Simulation summary

Within DFT-r2SCAN, RhNb15N16 (space group Fmm2, no. 42) is found to have a density of 8.36 g/cm3, a decomposition energy (negative if stable) of 106 meV per atom, a cohesive energy of 6.76 eV per atom and a density of states at the Fermi level of 0.18 per eV per atom.

Mn4Co11Ge5 (space group R-3m, no. 166) was studied in DFT-r2SCAN, where its formation energy equals -0.2 eV per atom.